First-principles data

amorphous SiO₂ (4.1 OH/nm²), etch step (*O)2SiF(OH) + HF(g) + H2O(g) → (*O)2SiF2 + H2O(g) + H2O(g) (HF replacing OH, with H2O as the proton's relay), Si site, starting bonds (Å): F 1.59, O 1.59, O 1.61, O 1.63, cell 1.45 nm² | r2SCAN+rVV10 (remark: this method missed its lab check on barriers; one patch of a glass that a learned potential made; one site of one small amorphous model; the products lie above the transition state; the reference surface relaxed to a lower form; the saddle covers only part of the step; the surface is metastable, as it has a lower form) | activation energy Ea, referenced to the adsorbed state: 0.59 eV | apparent activation barrier relative to the separated reactants: -0.83 eV | overall energy barrier, desorption included (largest energy rise from any state to any later state): 1.19 eV
thermal ALD of Ru on Ru(10-15) from Ru(CH2CHCHCH2)(PhEt), then N2H4, doses: 10 Pa for 2 s then 100 Pa for 10 s, with 5 s purges, PhEt: ethylbenzene | a mean-field microkinetic model on r2SCAN+rVV10//rev-vdW-DF2 (worse than guessing on published processes) (remark: this model missed its lab check; every site acts as a step edge in the model; the precursor already loosens a ligand as it lands; the model has no sink for the precursor's carbon, so any that stays limits growth; no growth of Ru, with solid C favoured; that may be false, as this functional puts deposition too far uphill; not yet steady) | net per-cycle Ru growth at 300 °C: 0.012 atoms/nm²
InGaZnO₄ (amorphous, quench rate = 270 K/ps), O atom (bonded to 1 Ga and 3 Zn; 2.64 Å from the defect) at an O vacancy holding one H (charge -1; as H on metal; the missing O was bonded to 1 In, 1 Ga and 2 Zn; nearest metals Zn at 1.8 Å, In at 2.0 Å, Ga at 2.2 Å, Zn at 2.3 Å and In at 3.4 Å) | LAK on r2SCAN geometries (remark: such values missed their lab check; a learned potential made the glass; it may ionize in a larger cell; metals trap two of the electrons, and in HSE06 such forms are almost never as stable as charge +1; includes a lasting rearrangement of the glass) | C_Q (e²qQ/h) of ¹⁷O: -2.08 MHz
MoOI adsorbed on Mo(111) | optB88-vdW//rev-vdW-DF2 (remark: the same calculation in rev-vdW-DF2 missed its lab check on binding energies) | Gibbs adsorption energy within the harmonic approximation at 200 °C and 10 Pa: -5.69 eV | Gibbs adsorption energy within the harmonic approximation at 300 °C and 10 Pa: -5.40 eV | Gibbs adsorption energy within the harmonic approximation at 400 °C and 10 Pa: -5.10 eV
H/Si(001)-(2×1) (fully covered apart from the reacting sites), band of the antisymmetric Ge-H stretch of GeH3 bonded to Si (mixed with the antisymmetric Ge-H stretch of GeH3 bonded to Ge; 2 modes per cell) at the reacting site after the step Ge2H6(g) → GeH3* + GeH3* (at neighbouring atoms of two dimers in one row (bare Si and bare Ge)), lateral cell size 2.4 nm² | r2SCAN+rVV10 (remark: not checked against measurements; this method's intensities are noisy on Si and Ge, and weak ones by twofold or more; the product may have lower forms) | infrared intensity I⊥ (per cell, field perpendicular to the surface plane): 0.5 km/mol
β-silicon carbide, substitutional Ca impurity at the C site (CaC) | r2SCAN with HSE06 band edges | charge-state transition level (1+/2+) referenced to the VBM: 1.55 eV | charge-state transition level (1+/2+) under the CBM: 0.67 eV
Ru2Al3 in I4/mmm, randomly placed Al atoms on Ru sites, 12.0 per 100 lattice sites, or 30% of the Ru sites | DFT-PBEsol | d_min(Ru–Ru): 2.99 Å | d_min(Ru–Al): 2.45 Å | d_min(Al–Al): 2.52 Å
aqueous cleavage of the Si-Si bond of SiH3-SiH3 (a cluster model of silicon) by HO2⁻ (keeping its O-O bond), 3 additional explicit water molecules, 1 M etchant, associative mechanism | ωB97M-V/C-PCM//B3LYP-D4 (remark: this method missed its lab check) | largest free energy barrier at 25 °C measured from the reactants or any preceding minimum: 48.3 kJ mol⁻¹ | per-bond log10 TST rate (rate in s⁻¹) for 1 M etchant at T = 25 °C: 4.3